Calculations on Zr2NiIr in Pmn2_1 with DFT (r2SCAN) yield a ⟨q_Bader⟩(Zr) of 1.59 e, a ⟨q_Bader⟩(Ni) of -1.06 e and a ⟨q_Bader⟩(Ir) of -2.13 e.
With DFT (r2SCAN), we obtain for UCu4Au in F-43m a ⟨q_Bader⟩(U) of 1.52 e, a ⟨q_Bader⟩(Cu) of -0.17 e and a ⟨q_Bader⟩(Au) of -0.85 e.